Computed values

Q: What does PBEsol on rescaled r2SCAN geometries give for cleavage through a sheet of Pt on Ru sites in the (0001) plane of Ru [P63/mmc] (3.95 Pt per nm² or 1 per 4 primitive cells of the plane, neutral cell, cut between atomic planes 2.13 Å apart) (remark: not checked against measurements)?
A: The relaxed cleavage energy (sum over both faces) is 5.61 J/m².